At the HSE06 level, Mg1 Se6 Zn5 [#146] (on the lattice of MgCd5Se6) shows a calculated energy band gap of 1.77 eV.
At the HISS level, Ru4NiCu5 [P3m1] shows a calculated energy band gap of 0.00 eV.
According to HSE06@PBE, Br6 Ga1 K1 [#1] has a calculated energy band gap of 3.36 eV.
At the HSE06 level, Hf1 Ni2 Ru4 Zn1 [#38] (-1.5% biaxial strain in the (001) plane) shows a calculated energy band gap of 0.00 eV.
According to r²SCAN, Mg2 Pb1 Sn2 Te5 [#107] (+1% uniaxial strain along [110]) has a calculated energy band gap of 0.58 eV.
At the mBJ level, monoclinic ferrocene (C10H10Fe) (at 2 GPa) shows a calculated energy band gap of 3.62 eV.
At the mBEEF level, Fe3 Ru1 Ta4 [#123] shows a calculated energy band gap of 0.00 eV.
According to HSE06+D3(BJ), C8H16N2O8S2 [#2] (at 4 GPa) has a calculated energy band gap of 4.42 eV.
At the LDA level, FeZn13 [C2/m] (+1.2% biaxial strain in the (001) plane) shows a calculated energy band gap of 0.00 eV.
According to M05, barium metasilicate (BaSiO3) [#19] (-3.6% biaxial strain in the (100) plane) has a calculated energy band gap of 7.91 eV.
At the HISS level, C14H24Si2 [#12] (at 1.5 GPa) shows a calculated energy band gap of 5.91 eV.
According to GGA-PBEsol, a free-standing 2D crystal of S2 Se2 Ta1 Ti1 has a calculated energy band gap of 0.00 eV.
According to LAK, Pb3GeO8 [P2] (-3% biaxial strain in the (001) plane) (remark: doubtful: so small a gap may close between the k-points) has a calculated energy band gap of 0.02 eV.
At the GGA-PBEsol level, Co1 In4 Ni8 [#12] (on the lattice of CoPd4Ni8) shows a calculated energy band gap of 0.00 eV.
At the PBE0 level, wurtzite zinc sulfide [#186] shows a calculated energy band gap of 4.04 eV. Experimentally, ZnS (P63mc) has a band gap of 3.91 eV (2H, 2 K, gap at Gamma).
At the GGA-PBEsol level, Al1 Co1 Mn2 [#216] (remark: doubtful) shows a calculated energy band gap of 0.00 eV.
At the r²SCAN level, GeTe [P63/mmc] shows a calculated energy band gap of 0.00 eV. Experiment gives GeTe (R3m) an optical gap of 0.8 eV (crystalline, approximate absorption edge, probably Burstein-shifted above the true gap).
At the GW (G0W0@r2SCAN) level, Ba2 La1 O6 Ru1 [#148] (+2% uniaxial strain along [0001]) shows a calculated energy band gap of 1.88 eV.
At the vdW-DF level, ordered Mg0.25Cd0.75Se [#12] (+1% uniaxial strain along [100]) shows a calculated energy band gap of 0.00 eV.
According to HSE06, Ag1 Cl2 F4 Fr1 Sn1 [#5] (+1.6% biaxial strain in the (001) plane, other dimensions held) has a calculated energy band gap of 4.39 eV.
At the HISS+SOC level, Cd2 Pb3 S5 [#139] shows a calculated energy band gap of 0.89 eV.
According to GGA-PBEsol, Pb1 S1 Se3 Zn3 [#25] (+1% uniaxial strain along [010]) has a calculated energy band gap of 0.60 eV.
According to GGA-PBEsol, LiNbO3-type ZnGeO3 [R3c] (-1.6% biaxial strain in the (11-20) plane) has a calculated energy band gap of 1.78 eV.
At the LDA level, Ge1 O8 Pb2 Zn2 [#12] (on the lattice of Zn2Sn2GeO8) shows a calculated energy band gap of 0.38 eV.
According to HSE06, tetragonal barium tungstate (-2% biaxial strain in the (100) plane) has a calculated energy band gap of 6.28 eV.
At the GGA-PBEsol level, YSn3 [Cmcm] (at 2 GPa) shows a calculated energy band gap of 0.00 eV.
At the HSE06 level, Hf2 Pt1 Si2 [#12] shows a calculated energy band gap of 0.00 eV.
At the HSE06 level, KFeO3 [R-3] shows a calculated energy band gap of 2.43 eV.
At the r²SCAN level, Al4 Au1 Ni1 [#156] shows a calculated energy band gap of 0.00 eV.
According to HLE17, Bi1 Na1 O6 Sc2 [#146] has a calculated energy band gap of 1.98 eV.
According to GGA-PBEsol, In3 Pd2 Pt1 Zr3 [#189] (on the lattice of Ti3Pd2PtIn3) has a calculated energy band gap of 0.00 eV.
At the HSE06 level, Cr2 V2 W1 [#166] shows a calculated energy band gap of 0.00 eV.